Simulation summary

tetragonal HfO2:Sc,Mo (P42/nmc, 12.5% Sc and 6.25% Mo relative to all cations), fully relaxed, single Hf26Sc4Mo2O64 SQS
functional: DFT-LDA
remark: the same calculation in r2SCAN+rVV10 missed its lab check; the tetragonal cell is distorted, and is tetragonal only on average
relative energy (polar Pca2_1 phase = 0): 21.9 meV per formula unit

monoclinic (P21/c) Hf0.5Zr0.5O2 with Ga on 3.12% of the cation sites and P on 3.12% of the cation sites, stress-free, one quasi-random Hf15Zr15GaPO64 cell
functional: DFT-LDA
remark: not checked against measurements
relative energy (polar Pca2_1 phase = 0): -47.0 meV per formula unit

tetragonal Hf0.5Zr0.5O2:Sc,P (P42/nmc, 9.38% Sc and 9.38% P relative to all cations), fully relaxed, single Hf13Zr13Sc3P3O64 SQS
functional: HSE06 on r2SCAN+rVV10 geometries
remark: the same calculation in r2SCAN+rVV10 missed its lab check; the tetragonal cell is distorted, and is tetragonal only on average
relative energy (polar Pca2_1 phase = 0): -140.6 meV per formula unit

tetragonal HfO2:Y,V (P42/nmc, 9.38% Y and 9.38% V relative to all cations), fully relaxed, single Hf26Y3V3O64 SQS
functional: DFT-LDA
remark: the same calculation in r2SCAN+rVV10 missed its lab check
relative energy (polar Pca2_1 phase = 0): -20.4 meV per formula unit

tetragonal ZrO2:Al,V (P42/nmc, 3.12% Al and 3.12% V relative to all cations), fully relaxed, single Zr30AlVO64 SQS
functional: r2SCAN+rVV10
remark: this method missed its lab check
relative energy (polar Pca2_1 phase = 0): -8.5 meV per formula unit

monoclinic HfO2, space group P21/c, with La on 3.12% and P on 3.12% of cation sites, fully relaxed, single Hf30LaPO64 SQS
functional: DFT-LDA
remark: not checked against measurements
relative energy (polar Pca2_1 phase = 0): -30.4 meV per formula unit

monoclinic (P21/c) HfO2 with La on 6.25% of the cation sites, compensating vacancies on 1.56% of the O sites and uncompensated vacancies on 1.56% of the O sites, stress-free, one quasi-random Hf30La2O62 cell
functional: r2SCAN+rVV10
remark: not checked against measurements
relative energy (polar Pca2_1 phase = 0): -17.8 meV per formula unit

tetragonal Hf0.5Zr0.5O2:Al,V (P42/nmc, 9.38% Al and 9.38% V relative to all cations), fully relaxed, single Hf13Zr13Al3V3O64 SQS
functional: DFT (PBEsol)
remark: the same calculation in r2SCAN+rVV10 missed its lab check; the tetragonal cell is distorted, and is tetragonal only on average
relative energy (polar Pca2_1 phase = 0): -43.2 meV per formula unit

vacancy-compensated Eu-doped ZrO2 (monoclinic, P21/c) with 6.25% Eu on cation sites and 1.56% vacancies on O sites, fully relaxed, single Zr30Eu2O63 SQS
functional: DFT (PBEsol)
remark: not checked against measurements
relative energy (polar Pca2_1 phase = 0): -39.3 meV per formula unit

monoclinic ZrO2, space group P21/c, with Ge on 3.12% and Ti on 3.12% of cation sites, fully relaxed, single Zr30GeTiO64 SQS
functional: HSE06 on r2SCAN+rVV10 geometries
remark: not checked against measurements
relative energy (polar Pca2_1 phase = 0): -59.7 meV per formula unit

antipolar orthorhombic (Pbca) ZrO2 with Zn on 6.25% of the cation sites and W on 6.25% of the cation sites, stress-free, one quasi-random Zr28Zn2W2O64 cell
functional: DFT (PBEsol)
remark: not checked against measurements
relative energy (polar Pca2_1 phase = 0): -3.7 meV per formula unit

tetragonal Hf0.5Zr0.5O2:Sr,Nb (P42/nmc, 6.25% Sr and 12.5% Nb relative to all cations), fully relaxed, single Hf13Zr13Nb4Sr2O64 SQS
functional: HSE06 on r2SCAN+rVV10 geometries
remark: the same calculation in r2SCAN+rVV10 missed its lab check; the tetragonal cell is distorted, and is tetragonal only on average
relative energy (polar Pca2_1 phase = 0): 0.2 meV per formula unit